When the (001) surface plane of keutschite (AgCu<sub>2</sub>AsS<sub>4</sub>) is calculated with r²SCAN+rVV10 (remark: may be polar), the surface energy per unit area is 0.73 J/m².
When cubic FePd<sub>6</sub>Ag(110) [Fm-3m] is calculated with r²SCAN, the surface energy per unit area is 1.62 J/m².
We ran GGA-PBEsol on orthorhombic Cu<sub>2</sub>AuSn(001) [Pmmn] and found that its surface energy per unit area is 0.85 J/m².
We ran r²SCAN on orthorhombic Mo<sub>3</sub>C<sub>2</sub>(100) [Fddd] and found that its surface energy per unit area is 1.70 J/m².
When monoclinic TlInO<sub>2</sub>(OH)<sub>2</sub>(011) [Pm] is calculated with r²SCAN+rVV10, the surface energy per unit area is 1.08 J/m².
When hexagonal Sc<sub>2</sub>Ni<sub>3</sub>Si(10-13) [P6<sub>3</sub>/mmc] (ISPIN = 1) is calculated with r²SCAN, the surface energy per unit area is 1.99 J/m².
When cubic Sc<sub>2</sub>FeRh(210) [Fm-3m] is calculated with r²SCAN, the surface energy per unit area is 1.64 J/m².
We ran r²SCAN on gallium arsenide(331) (remark: may be polar) and found that its surface energy per unit area is 0.98 J/m². In experiments on GaAs (zinc-blende, F-43m), the surface energy is 0.86 J/m² ((110) face).
When monoclinic ZrTi<sub>3</sub>CrMn<sub>3</sub>Fe<sub>4</sub>(20-1) [Cm] is calculated with r²SCAN, the surface energy per unit area is 2.38 J/m².
When rhombohedral Ti<sub>2</sub>W<sub>2</sub>C<sub>3</sub>(01-18) [R-3m] is calculated with r²SCAN, the surface energy per unit area is 2.33 J/m².
When orthorhombic TaMn<sub>2</sub>Fe<sub>6</sub>(010) [Imm2] is calculated with r²SCAN, the surface energy per unit area is 2.19 J/m².
We ran r²SCAN on trigonal MgZnScAlS<sub>5</sub>(11-20) [P3m1] and found that its surface energy per unit area is 0.64 J/m².
When tetragonal Fe<sub>4</sub>Co<sub>3</sub>Ni(421) [P4/mmm] is calculated with r²SCAN, the surface energy per unit area is 2.67 J/m².
We ran r²SCAN on orthorhombic LuScVFe<sub>3</sub>(001) [Cmc2<sub>1</sub>] and found that its surface energy per unit area is 2.01 J/m².
We ran r²SCAN+U on monoclinic CrTc<sub>2</sub>O<sub>2</sub>F<sub>7</sub>(011) [C2] (remark: may be polar) and found that its surface energy per unit area is 0.99 J/m².
We ran r²SCAN on trigonal Ni<sub>12</sub>Al<sub>11</sub>Si(12-31) [P3] (ISPIN = 1) and found that its surface energy per unit area is 2.09 J/m².
We ran r²SCAN on triclinic TlAgHg<sub>2</sub>Si<sub>2</sub>O<sub>2</sub>F<sub>12</sub>(112) [P1] (remark: may be polar) and found that its surface energy per unit area is 0.47 J/m².
We ran r²SCAN+rVV10 on triclinic C<sub>26</sub>H<sub>26</sub>O<sub>2</sub>N<sub>10</sub>S<sub>14</sub>(01-1) [P-1] and found that its surface energy per unit area is 0.16 J/m².
When monoclinic Ni<sub>2</sub>Pd<sub>16</sub>B<sub>3</sub>(110) [C2/m] is calculated with r²SCAN, the surface energy per unit area is 1.63 J/m².
We ran r²SCAN on cubic Cs<sub>6</sub>BaCl<sub>8</sub>(210) [Fm-3m] and found that its surface energy per unit area is 0.20 J/m².
When orthorhombic Sc<sub>3</sub>Pt<sub>4</sub>In(001) [Pmma] is calculated with r²SCAN, the surface energy per unit area is 1.19 J/m².
When the (103) surface of CuMgCdInSe4 [I-4] is calculated with r²SCAN+rVV10, the surface energy per unit area is 0.65 J/m².
We ran r²SCAN on the (100) surface of Ni4N [Pm-3m] and found that its surface energy per unit area is 1.70 J/m².
When monoclinic arsenic triselenide(100) [C2/m] is calculated with r²SCAN+D4, the surface energy per unit area is 0.22 J/m².
When hexagonal TiNiSi(11-21) [P-62m] is calculated with r²SCAN, the surface energy per unit area is 2.19 J/m².
We ran r²SCAN on cubic Co<sub>7</sub>Rh(211) [Fm-3m] and found that its surface energy per unit area is 2.52 J/m².
When tetragonal La<sub>6</sub>CoIn<sub>2</sub>(31-1) [I4/mmm] (ISPIN = 1) is calculated with r²SCAN (remark: perhaps lowered by a distortion), the surface energy per unit area is 0.73 J/m².
When rhombohedral Rb<sub>3</sub>SbTe<sub>3</sub>Se(11-20) [R3m] is calculated with r²SCAN+rVV10, the surface energy per unit area is 0.26 J/m².
We ran GGA-PBEsol on orthorhombic CrTh<sub>2</sub>N<sub>3</sub>(015) [Immm] and found that its surface energy per unit area is 1.85 J/m².
When tetragonal Na<sub>3</sub>Cd<sub>4</sub>VS<sub>8</sub>(001) [P-4] is calculated with r²SCAN+rVV10, the surface energy per unit area is 0.43 J/m².
We ran r²SCAN on monoclinic BaHg<sub>2</sub>(AsO<sub>4</sub>)<sub>2</sub>(111) [P2<sub>1</sub>/c] and found that its surface energy per unit area is 0.45 J/m².
We ran r²SCAN on orthorhombic HfZn<sub>3</sub>(100) [Cmcm] and found that its surface energy per unit area is 1.44 J/m².